Na2SnGeP2 in Pm | hybrid DFT (HSE06) | calculated band-gap energy: 1.10 eV
triclinic LiAg₂₄Ca₇F₄₈ in P1, #1 | DFT (r2SCAN) | mean atomic volume: 14.4 A^3/atom
monoclinic Sn₅O₆ in P2₁/c, #14 | r²SCAN+rVV10 | formation enthalpy: -1.56 eV per atom
orthorhombic NaHgVO₄ in Imma, #74 | r²SCAN+U | shear modulus: 31 GPa | Young's modulus E: 80 GPa
hexagonal GaV₃O₉ in P6₃/m, #176 | hybrid DFT (HSE06) | calculated min. direct gap: 4.36 eV
monoclinic LiNi₇Mo₈O₃₂ in C2, #5 | DFT (r2SCAN) (remark: the magnetic order is undecided) | maximum magnetic moment on an individual atom: 1.61 Bohr magnetons | μ0M: 0.02 T | Fermi-level spin polarization magnitude: 76 % | min(E_non-FM) − EFM: -3 meV per magnetic atom
orthorhombic Cu₂GeTe₂S in Imm2, #44, (010) slab | DFT (r2SCAN) | surface energy per unit area: 0.26 J/m^2
trigonal LiScHf₃Te₄Se₄ in P3m1, #156 | r²SCAN+rVV10 | mean atomic volume: 27.1 A^3/atom
hexagonal Ta₃SbSe₆ in P6₃22, #182 | r²SCAN+rVV10 | formation enthalpy: -0.75 eV per atom
trigonal Fe₅Ge in P-3m1, #164 | DFT (r2SCAN) | ρ: 8.14 g cm⁻³ | energy relative to competing phases: 7 meV per atom | atomisation energy per atom: 4.59 eV per atom | N(EF): 0.59 per eV per atom
monoclinic Ta₅WCrC₅ in Cm, #8, (010) slab | DFT (r2SCAN) | DFT-r2SCAN adsorption energy of atomic hydrogen: -1.29 eV | DFT-r2SCAN adsorption energy of atomic sulfur: -3.79 eV | E_ads(H) − E_ads(S) (r2SCAN): 2.50 eV
tetragonal Sc₃HfCu₈ in P4/mmm, #123, (201) slab | DFT (r2SCAN) | surface energy per unit area: 1.65 J/m^2